When La4Co3In16 [P4/mmm] is calculated with r2SCAN, the La 5d projected DOS at the Fermi level (states/eV per La atom) is 0.27, the La 4f projected DOS at the Fermi level (states/eV per La atom) is 0.071, the Co 3d projected DOS at the Fermi level (states/eV per Co atom) is 0.63, the In 5s projected DOS at the Fermi level (states/eV per In atom) is 0.031 and the In 5p projected DOS at the Fermi level (states/eV per In atom) is 0.14.